SrLaNi2P2 in No. 164 / r2SCAN / Fermi-level DOS projected onto Sr 4d orbitals (per eV per Sr atom): 0.16 / Fermi-level DOS projected onto La 5d orbitals (per eV per La atom): 0.32 / Fermi-level DOS projected onto La 4f orbitals (per eV per La atom): 0.045 / Fermi-level DOS projected onto Ni 3d orbitals (per eV per Ni atom): 0.41 / Fermi-level DOS projected onto P 3p orbitals (per eV per P atom): 0.23